Calculated properties

Within DFT-PBEsol, YTiNO2 [I212121] is found to have a directionally averaged hole effective mass (harmonic mean) of 0.853 m_0, a G_VRH of 99.40 GPa, a VRH-averaged elastic modulus E of 256.0 GPa, a VRH Poisson's ratio of 0.288 and a speed of sound (longitudinal, polycrystalline) of 7.888 km s⁻¹.